{"compound": "Zn at the Σ3 CSL twist boundary on the (110) plane of bcc Mo", "system": "with 1.19 solute atoms per square nanometre", "method": "r2SCAN", "remark": "this method missed its lab check", "strongest-binding-site segregation energy, relative to the most stable site in bulk Mo (negative if bound) [eV]": -0.15}